DFT results

Crystal, System, Method, Remark, Result
Si on the W site at the coincidence interface between tetragonal WSi2(110) and Ti-terminated TiN(111), "most stable site, one antisite atom per 0.71 nm², matched at 4:9 surface cells, rotated by 0.2°, TiN strained by 1.2% and 0.4%", DFT-r2SCAN, "an idealized interface, with no sites tried inside the TiN", shortest Si-Si distance from the antisite atom 2.35 Å; shortest Si-Ti distance from the antisite atom 2.58 Å; shortest Si-W distance from the antisite atom 2.88 Å; Bader charge of the Si antisite atom -0.46 e; Hirshfeld magnetic moment of the Si antisite atom 0.00 μB; Voronoi volume of the Si antisite atom 14.3 Å³
"NiSi (MnP-type), (011) twin boundary, Si on Ni site", "most stable site, one antisite atom per 0.66 nm²", DFT-r2SCAN, -, shortest Si-Si distance from the antisite atom 2.43 Å; shortest Si-Ni distance from the antisite atom 2.49 Å; Bader charge of the Si antisite atom 0.12 e; Voronoi volume of the Si antisite atom 13.3 Å³
Si substituting for Ti at the coincidence interface of C54 TiSi2(001) with bcc Ta(110), "most stable site, one antisite atom per 1.18 nm², matched at 6:15 surface cells, rotated by 10.7°, Ta strained by 1.6% and 0.2%, with a the shortest axis and c the longest", DFT-r2SCAN, "an idealized interface, with no sites tried inside the Ta", shortest Si-Si distance from the antisite atom 2.52 Å; shortest Si-Ta distance from the antisite atom 2.63 Å; shortest Si-Ti distance from the antisite atom 2.68 Å; Bader charge of the Si antisite atom -0.51 e; Voronoi volume of the Si antisite atom 15.2 Å³
Si substituting for Co at the coincidence interface of Si-terminated CoSi2(111) with Si-terminated 3C-SiC(111), "most stable site, one antisite atom per 1.10 nm², matched at 9:13 surface cells, rotated by 13.9°, SiC strained by 1.5% and 1.5%", DFT-r2SCAN, "an idealized interface, with no sites tried inside the SiC", shortest Si-Si distance from the antisite atom 2.35 Å; Bader charge of the Si antisite atom -0.70 e; Voronoi volume of the Si antisite atom 13.5 Å³
Si substituting for Ti at the coincidence interface of C54 TiSi2(001) with Ru(0001), "most stable site, one antisite atom per 0.79 nm², matched at 1:3 surface cells, rotated by 29.9°, Ru strained by 2% and 1.4%, with a the shortest axis and c the longest", DFT-r2SCAN, "an idealized interface, with no sites tried inside the Ru", shortest Si-Si distance from the antisite atom 2.50 Å; shortest Si-Ru distance from the antisite atom 2.50 Å; shortest Si-Ti distance from the antisite atom 2.87 Å; Bader charge of the Si antisite atom 0.23 e; Voronoi volume of the Si antisite atom 14.0 Å³